{"compound": "CsInO₆Ti₂", "space_group": "#123", "system": "using the CsInHf₂O₆ cell parameters", "method": "r²SCAN", "calculated smallest direct gap [eV]": 0.808}
{"compound": "OSn", "space_group": "#31", "system": "+1% biaxial (010) strain at constant perpendicular cell length", "method": "HSE06@PBE", "calculated smallest direct gap [eV]": 2.652, "observed": "unstrained OSn (P4/nmm): smallest direct gap = 2.27 eV"}